We ran r2SCAN meta-GGA on Ba10LaMg (space group I4/mmm) and found that its C33 is 8.30 GPa, its C44 is 10.07 GPa, its ν_H is 0.271, its longitudinal wave speed c_L in a polycrystal is 2.026 km s⁻¹, its polycrystalline transverse sound velocity is 1.136 km s⁻¹ and its elastic Debye temperature θ_D is 97.40 K. We ran DFT (PBEsol) on Zr2CO (space group P4mm) and found that its C33 is 468.8 GPa, its C44 is 64.60 GPa, its ν_H is 0.290, its longitudinal wave speed c_L in a polycrystal is 7.219 km s⁻¹, its polycrystalline transverse sound velocity is 3.926 km s⁻¹ and its elastic Debye temperature θ_D is 565.8 K. We ran DFT (PBEsol) on Al4Ag2MoNb (space group P-4m2) and found that its C33 is 208.4 GPa, its C44 is 62.04 GPa and its ν_H is 0.342. We ran DFT (PBEsol) on ordered Ta0.5Nb0.5Pd (space group P4/mmm) and found that its C33 is 357.6 GPa, its C44 is 127.2 GPa, its polarization-averaged intraband plasma energy is 6.420 eV, its bare in-plane plasma frequency ω_p,ab is 6.337 eV, its ω_p ∥ c is 6.582 eV and its direction-averaged ρλ is 7.227 10⁻¹⁶ Ω m². We ran DFT (PBEsol) on TaTi2ScO8 (space group I-4m2) and found that its C33 is 372.6 GPa, its C44 is 12.62 GPa and its ν_H is 0.417. When Sn2Au2InAg (space group R3m) is calculated with DFT (PBEsol), the C33 is 109.3 GPa, the C44 is 9.93 GPa, the polarization-averaged intraband plasma energy is 6.146 eV, the bare in-plane plasma frequency ω_p,ab is 6.219 eV, the ω_p ∥ c is 5.997 eV and the direction-averaged ρλ is 13.89 10⁻¹⁶ Ω m². We ran DFT (PBEsol) on CuCd2Pt3 (space group P-3m1) and found that its C33 is 283.2 GPa, its C44 is 46.00 GPa, its polarization-averaged intraband plasma energy is 6.598 eV, its bare in-plane plasma frequency ω_p,ab is 6.768 eV, its ω_p ∥ c is 6.244 eV and its direction-averaged ρλ is 8.295 10⁻¹⁶ Ω m². We ran HSE06 hybrid DFT on CoFeSrSi2 (space group I-4m2) and found that its C33 is 85.51 GPa, its C44 is 65.45 GPa, its ν_H is 0.146, its longitudinal wave speed c_L in a polycrystal is 5.899 km s⁻¹, its polycrystalline transverse sound velocity is 3.799 km s⁻¹ and its elastic Debye temperature θ_D is 485.8 K. We ran DFT (PBEsol) on AgLaMgSi2 (space group I-4m2) and found that its C33 is 128.7 GPa, its C44 is 47.98 GPa, its ω_p ∥ c is 4.045 eV, its direction-averaged ρλ is 17.72 10⁻¹⁶ Ω m², its bulk resistivity × MFP, basal plane is 22.18 10⁻¹⁶ Ω m² and its ρ × λ parallel to the c axis is 12.64 10⁻¹⁶ Ω m². We ran DFT (PBEsol) on MoNb4 (space group I4/m) and found that its C33 is 300.7 GPa, its C44 is 24.95 GPa, its ν_H is 0.404, its longitudinal wave speed c_L in a polycrystal is 5.256 km s⁻¹, its polycrystalline transverse sound velocity is 2.106 km s⁻¹ and its elastic Debye temperature θ_D is 276.2 K. When AuK5O2Se (space group P4/mmm) is calculated with DFT (PBEsol), the C33 is 71.42 GPa, the C44 is 7.71 GPa, the ν_H is 0.297, the longitudinal wave speed c_L in a polycrystal is 3.581 km s⁻¹, the polycrystalline transverse sound velocity is 1.923 km s⁻¹ and the elastic Debye temperature θ_D is 211.2 K. We ran DFT (PBEsol) on LaZrZn2Sb2 (space group P-3m1) and found that its C33 is 66.37 GPa, its C44 is 51.37 GPa, its polarization-averaged intraband plasma energy is 3.732 eV, its bare in-plane plasma frequency ω_p,ab is 3.802 eV, its ω_p ∥ c is 3.587 eV and its direction-averaged ρλ is 16.39 10⁻¹⁶ Ω m². We ran optB88-vdW on VCu2S4 (space group P-42m) and found that its C33 is 28.69 GPa, its C44 is 4.28 GPa and its ν_H is 0.314. When InHf2N (space group P63/mmc) is calculated with DFT (PBEsol), the C33 is 255.4 GPa, the C44 is 102.9 GPa, the ν_H is 0.241, the longitudinal wave speed c_L in a polycrystal is 4.844 km s⁻¹, the polycrystalline transverse sound velocity is 2.829 km s⁻¹ and the elastic Debye temperature θ_D is 367.5 K. When Pd5LaP (space group P4/mmm) is calculated with DFT (PBEsol), the C33 is 219.3 GPa, the C44 is 24.01 GPa, the ν_H is 0.388, the longitudinal wave speed c_L in a polycrystal is 4.443 km s⁻¹, the polycrystalline transverse sound velocity is 1.900 km s⁻¹ and the elastic Debye temperature θ_D is 250.5 K. When TiAl2MgO6 (space group R-3) is calculated with DFT (PBEsol), the C33 is 182.9 GPa, the C44 is 45.85 GPa, the ν_H is 0.253, the longitudinal wave speed c_L in a polycrystal is 8.378 km s⁻¹, the polycrystalline transverse sound velocity is 4.821 km s⁻¹ and the elastic Debye temperature θ_D is 733.0 K. When Be4SiGe (space group R-3m) is calculated with DFT (PBEsol), the C33 is 196.2 GPa, the C44 is 43.42 GPa, the ν_H is 0.288, the longitudinal wave speed c_L in a polycrystal is 7.355 km s⁻¹, the polycrystalline transverse sound velocity is 4.010 km s⁻¹ and the elastic Debye temperature θ_D is 575.1 K. When Y2BaO2 (space group I4/mmm) is calculated with BLYP, the C33 is 53.58 GPa, the C44 is 9.26 GPa and the ν_H is 0.280. We ran DFT (PBEsol) on HfCuZn4 (space group P6/mmm) and found that its C33 is 192.6 GPa, its C44 is 14.61 GPa, its polarization-averaged intraband plasma energy is 5.740 eV, its bare in-plane plasma frequency ω_p,ab is 4.948 eV, its ω_p ∥ c is 7.062 eV and its direction-averaged ρλ is 10.86 10⁻¹⁶ Ω m². When Hf2CoZnGe2 (space group P3m1) is calculated with DFT (PBEsol), the C33 is 197.5 GPa, the C44 is 90.71 GPa, the polarization-averaged intraband plasma energy is 2.637 eV, the bare in-plane plasma frequency ω_p,ab is 2.817 eV, the ω_p ∥ c is 2.235 eV and the direction-averaged ρλ is 19.56 10⁻¹⁶ Ω m². When BaHSI (space group P63mc) is calculated with DFT (PBEsol), the C33 is 27.55 GPa, the C44 is 7.52 GPa, the ν_H is 0.351, the longitudinal wave speed c_L in a polycrystal is 2.672 km s⁻¹, the polycrystalline transverse sound velocity is 1.281 km s⁻¹ and the elastic Debye temperature θ_D is 134.6 K. We ran DFT (PBEsol) on K4InI5 (space group I4/m) and found that its C33 is 32.82 GPa, its C44 is 3.08 GPa, its highest zone-center phonon frequency of the computed cell is 109.9 cm^-1, its ν_H is 0.302, its longitudinal wave speed c_L in a polycrystal is 2.451 km s⁻¹ and its polycrystalline transverse sound velocity is 1.306 km s⁻¹. When TiSn2Se6 (space group R-3) is calculated with rVV10 (remark: doubtful: it relaxed to a cell whose proportions differ from the given one's by over 8%), the C33 is 38.56 GPa, the C44 is 4.69 GPa and the ν_H is 0.360. We ran DFT (PBEsol) on Ca4PAsO (space group I4mm) and found that its C33 is 109.8 GPa, its C44 is 39.40 GPa, its ν_H is 0.215, its longitudinal wave speed c_L in a polycrystal is 6.262 km s⁻¹, its polycrystalline transverse sound velocity is 3.774 km s⁻¹ and its elastic Debye temperature θ_D is 445.4 K. When YRb3I6 (space group R-3) is calculated with HSE03, the C33 is 10.85 GPa, the C44 is 3.72 GPa, the ν_H is 0.334, the longitudinal wave speed c_L in a polycrystal is 1.951 km s⁻¹, the polycrystalline transverse sound velocity is 0.975 km s⁻¹ and the elastic Debye temperature θ_D is 87.01 K. We ran DFT (PBEsol) on Mo3NbHf2 (space group R-3m) and found that its C33 is 295.9 GPa, its C44 is 63.26 GPa, its polarization-averaged intraband plasma energy is 4.906 eV, its bare in-plane plasma frequency ω_p,ab is 5.034 eV, its ω_p ∥ c is 4.641 eV and its direction-averaged ρλ is 12.11 10⁻¹⁶ Ω m². When Ir2NbTiY (space group I-4m2) is calculated with DFT (PBEsol), the C33 is 245.0 GPa, the C44 is 42.92 GPa, the polarization-averaged intraband plasma energy is 3.763 eV, the bare in-plane plasma frequency ω_p,ab is 4.002 eV, the ω_p ∥ c is 3.232 eV and the direction-averaged ρλ is 14.24 10⁻¹⁶ Ω m². When Ca4GeTe5 (space group I4/mmm) is calculated with DFT (PBEsol), the C33 is 101.4 GPa, the C44 is 17.51 GPa, the ν_H is 0.241, the longitudinal wave speed c_L in a polycrystal is 4.042 km s⁻¹, the polycrystalline transverse sound velocity is 2.360 km s⁻¹ and the elastic Debye temperature θ_D is 250.3 K. When ordered Rh2NiAl0.5In2.5 (space group I4/mmm) is calculated with DFT (PBEsol), the C33 is 203.0 GPa, the C44 is 83.53 GPa, the ν_H is 0.339, the longitudinal wave speed c_L in a polycrystal is 4.904 km s⁻¹, the polycrystalline transverse sound velocity is 2.420 km s⁻¹ and the elastic Debye temperature θ_D is 325.7 K. When V2HfCaO8 (space group I-4m2) is calculated with DFT (PBEsol), the C33 is 345.8 GPa, the C44 is 46.08 GPa, the ν_H is 0.332, the longitudinal wave speed c_L in a polycrystal is 6.659 km s⁻¹, the polycrystalline transverse sound velocity is 3.337 km s⁻¹ and the elastic Debye temperature θ_D is 482.1 K. When Ba2Zn2As2O (space group I4/mmm) is calculated with DFT (PBEsol), the C33 is 51.72 GPa, the C44 is 15.34 GPa, the ν_H is 0.260, the longitudinal wave speed c_L in a polycrystal is 3.437 km s⁻¹, the polycrystalline transverse sound velocity is 1.958 km s⁻¹ and the elastic Debye temperature θ_D is 229.0 K. We ran DFT (PBEsol) on Al2GaLa2Ge (space group P-6m2) and found that its C33 is 99.67 GPa, its C44 is 64.78 GPa, its ν_H is 0.201, its longitudinal wave speed c_L in a polycrystal is 5.136 km s⁻¹, its polycrystalline transverse sound velocity is 3.143 km s⁻¹ and its elastic Debye temperature θ_D is 361.8 K.